Simulation summary

formula	symmetry	case	theory	remark	result
HfZrO₄ (hafnium zirconate)	No. 7	Cu_Hf defect, ordered alloy, ground-state structure in each charge state	HSE06	not checked against measurements	hydrostatic strain-induced shift in formation energy for charge state q = -3 at ΔV/V = -1.5%, with EF at the valence band maximum 168 meV; hydrostatic strain-induced shift in formation energy for charge state q = -3 at ΔV/V = +1.5%, with EF at the valence band maximum -168 meV; ΔE_form (-2% biaxial strain, (001) plane, q = -3, EF at VBM) 107 meV; ΔE_form (+2% biaxial strain, (001) plane, q = -3, EF at VBM) -204 meV; formation energy relative to the unstrained crystal at -1% strain under [100] uniaxial stress, charge -3, Fermi energy at the valence band edge -29 meV; formation energy relative to the unstrained crystal at +1% strain under [100] uniaxial stress, charge -3, Fermi energy at the valence band edge 15 meV
4H-carborundum	-	Fᵢ–F_C complex, lowest-energy configuration for each charge state	HSE06	not checked against measurements	ΔE^f (q = 0, hydrostatic, ΔV/V0 = -1.5%) 260 meV; ΔE^f (q = 0, hydrostatic, ΔV/V0 = +1.5%) -255 meV; ΔE_form (-2% biaxial strain, (001) plane, q = 0) 528 meV; ΔE_form (+2% biaxial strain, (001) plane, q = 0) -648 meV; strain-induced shift in formation energy for the lowest-energy defect orientation, uniaxial stress along [100], -1% strain, q = 0 94 meV; strain-induced shift in formation energy for the lowest-energy defect orientation, uniaxial stress along [100], +1% strain, q = 0 -133 meV
alpha-Al2O3	R-3c	Pd on Al's site, in its lowest form at each charge	HSE06	the supercell may bias an open shell's anisotropy; not checked against measurements	hydrostatic strain-induced shift in formation energy for charge state q = -1 at ΔV/V = -1.5%, with EF at the valence band maximum 261 meV; hydrostatic strain-induced shift in formation energy for charge state q = -1 at ΔV/V = +1.5%, with EF at the valence band maximum -254 meV; ΔE_form (-2% biaxial strain, (001) plane, q = -1, EF at VBM) 502 meV; ΔE_form (+2% biaxial strain, (001) plane, q = -1, EF at VBM) -719 meV; strain-induced shift in formation energy for the lowest-energy defect orientation, uniaxial stress along [100], -1% strain, q = -1, EF = E_VBM 86 meV; strain-induced shift in formation energy for the lowest-energy defect orientation, uniaxial stress along [100], +1% strain, q = -1, EF = E_VBM -128 meV
A-type lanthanum sesquioxide	-	Ni_La defect, lowest-energy configuration for each charge state	HSE06	the supercell may bias an open shell's anisotropy; not checked against measurements	hydrostatic strain-induced shift in formation energy for charge state q = -2 at ΔV/V = -1.5%, with EF at the valence band maximum 39 meV; hydrostatic strain-induced shift in formation energy for charge state q = -2 at ΔV/V = +1.5%, with EF at the valence band maximum -60 meV; ΔE_form (-2% biaxial strain, (001) plane, q = -2, EF at VBM) 74 meV; ΔE_form (+2% biaxial strain, (001) plane, q = -2, EF at VBM) -418 meV; strain-induced shift in formation energy for the lowest-energy defect orientation, uniaxial stress along [100], -1% strain, q = -2, EF = E_VBM -70 meV; strain-induced shift in formation energy for the lowest-energy defect orientation, uniaxial stress along [100], +1% strain, q = -2, EF = E_VBM -72 meV
C	Fd-3m	As on C's site next to O on C's site, in its lowest form at each charge	HSE06	-	hydrostatic strain-induced shift in formation energy for charge state q = +1 at ΔV/V = -1.5%, with EF at the valence band maximum 544 meV; hydrostatic strain-induced shift in formation energy for charge state q = +1 at ΔV/V = +1.5%, with EF at the valence band maximum -532 meV; formation energy relative to the unstrained crystal at -2% biaxial strain in the (001) plane, most stable orientation, defect charge +1, Fermi energy at the valence band edge 729 meV; formation energy relative to the unstrained crystal at +2% biaxial strain in the (001) plane, most stable orientation, defect charge +1, Fermi energy at the valence band edge -1308 meV; strain-induced shift in formation energy for the lowest-energy defect orientation, uniaxial stress along [110], -1% strain, q = +1, EF = E_VBM 82 meV; strain-induced shift in formation energy for the lowest-energy defect orientation, uniaxial stress along [110], +1% strain, q = +1, EF = E_VBM -424 meV
wurtzite BeO	P63mc	interstitial H next to interstitial H, in its lowest form at each charge	HSE06	not checked against measurements	ΔE^f (q = 0, hydrostatic, ΔV/V0 = -1.5%) 143 meV; ΔE^f (q = 0, hydrostatic, ΔV/V0 = +1.5%) -140 meV; ΔE_form (-2% biaxial strain, (001) plane, q = 0) 305 meV; ΔE_form (+2% biaxial strain, (001) plane, q = 0) -303 meV; strain-induced shift in formation energy for the lowest-energy defect orientation, uniaxial stress along [100], -1% strain, q = 0 57 meV; strain-induced shift in formation energy for the lowest-energy defect orientation, uniaxial stress along [100], +1% strain, q = 0 -57 meV
beta-trisilicon tetranitride	-	Hf_Si defect, lowest-energy configuration for each charge state	HSE06	not checked against measurements	ΔE^f (q = 0, hydrostatic, ΔV/V0 = -1.5%) 296 meV; ΔE^f (q = 0, hydrostatic, ΔV/V0 = +1.5%) -291 meV; ΔE_form (-2% biaxial strain, (001) plane, q = 0) 468 meV; ΔE_form (+2% biaxial strain, (001) plane, q = 0) -528 meV; strain-induced shift in formation energy for the lowest-energy defect orientation, uniaxial stress along [100], -1% strain, q = 0 42 meV; strain-induced shift in formation energy for the lowest-energy defect orientation, uniaxial stress along [100], +1% strain, q = 0 -130 meV
B20 cobalt monosilicide	No. 198	Ga_Si defect	PBEsol	not checked against measurements	hydrostatic strain-induced shift in formation energy at ΔV/V = -1.5% 66 meV; hydrostatic strain-induced shift in formation energy at ΔV/V = +1.5% -65 meV; ΔEf at -2% biaxial strain in the (001) plane 114 meV; ΔEf at +2% biaxial strain in the (001) plane -99 meV; ΔEf at -1% strain under uniaxial stress along [100] 20 meV; ΔEf at +1% strain under uniaxial stress along [100] -18 meV